At the harmonic transition-state theory on r2SCAN+rVV10//rev-vdW-DF2 level, the reaction RuCp(CO)* → Ru(CO)* + (Cp)* on Ru(10-11) (remark: the same calculation in rev-vdW-DF2 missed its lab check on barriers; DFT didn't follow the whole path) shows a log10 k<sub>f</sub>(200 °C) in s⁻¹ of 0.8, a log10 k<sub>f</sub>(300 °C) in s⁻¹ of 2.9, a log10 k<sub>f</sub>(400 °C) in s⁻¹ of 4.4 and a log₁₀(k_−1/s⁻¹), reverse step, per site with θ = 1 for each reacting adsorbate, T = 300 °C of 0.6.
At the ωB97M-V//ωB97X-D3(BJ) level, the gas-phase dissociative electron attachment e⁻ + SiCpMe2 → SiCpMe + CH3⁻ (remark: not checked against measurements) shows a reaction threshold energy from thermochemistry at 0 K of 1.96 eV.
At the PBE0-D3(BJ) level, the gas-phase reaction WCl4 → WCl3 + Cl shows a W-Cl bond distance to the departing ligand in the reactant complex of 2.237 Å, an overall Wiberg-Mayer bond order between the leaving ligand and the rest of the complex of 1.03, a relaxed force constant of the bond that breaks of 295 N/m, a QTAIM charge of the leaving ligand in the reactant of -0.50 e and an electronic dissociation energy to unrelaxed fragments of 413 kJ mol⁻¹.
According to optB88-vdW//rev-vdW-DF2, the reaction Rh(CH2CHCH2)(CH2CCH2)* → Rh(CH2CHCH2)* + CH2CCH2* on Si-terminated MnP-type RhSi(011) (axes b < a < c) (remark: the same calculation in rev-vdW-DF2 missed its lab check) has a forward barrier E<sub>a</sub>,fwd, referenced to the adsorbed reactant of 0.94 eV.
According to r2SCAN+rVV10//rev-vdW-DF2, Mo((CH3)3CN)2(N(CH3)2)2 adsorbed on Mo(321) precovered with 5.4 Al per nm² (1.67 nm² of surface per periodic cell) (remark: the same calculation in rev-vdW-DF2 missed its lab check on clean surfaces) has a surface binding energy of the adsorbate, E<sub>b</sub> (negative if bound) of -3.42 eV.
According to r2SCAN+rVV10, the etch step (*Si)SiH2Cl + HF(g) → *SiH + SiH2ClF(g) (HF breaking the last Si-Si back bond) on Si(111) with one H bonded to every outermost Si atom (simulation cell with a 1.15 nm² cross-section parallel to the surface) (remark: this method missed its lab check on barriers) has an E<sub>a</sub> from the adsorbed state of 1.49 eV, an energy of the TS referenced to the separated reactants of 1.24 eV and an E<sub>a</sub>,rev (from the adsorbed products) of 2.53 eV.
At the PBE0-D3(BJ)//ωB97X-D3(BJ) level, the gas-phase DI channel e⁻ + RhHCl → 2e⁻ + RhH⁺ + Cl (remark: not checked against measurements) shows a reaction threshold energy from thermochemistry at 0 K of 11.70 eV.
At the r2SCAN+rVV10 level, o-Hf<sub>0.75</sub>Zr<sub>0.25</sub>O<sub>2</sub> (Pca2₁, polar) with 4.69% of O sites vacant and uncompensated (cell and ions relaxed to zero stress, single Hf<sub>24</sub>Zr<sub>8</sub>O<sub>61</sub> SQS cell) shows a density of 9.383 g/cc and an effective infrared-active mode frequency of 312 cm^-1.